hexagonal vanadium disilicide
functional: AM05
remark: doubtful: it includes the strain energy of another functional's geometry
formation energy: -0.65 eV/atom
measured: formation enthalpy = -122 kJ/mol, or -0.422 eV/atom (298 K, Knudsen effusion mass spectrometry)

beta-molybdenum disilicide in P6222, no. 180
functional: rSCAN
formation energy: -0.43 eV/atom
measured: MoSi2 (I4/mmm): formation enthalpy = -31.48 kcal/mol (298 K)

FrLuS2 in P63/mmc, no. 194
functional: hybrid DFT (HSE06)
formation energy: -1.94 eV/atom

Ca4Ir in I41/amd, no. 141
functional: vdW-DF
remark: doubtful: it includes the strain energy of another functional's geometry
formation energy: -0.34 eV/atom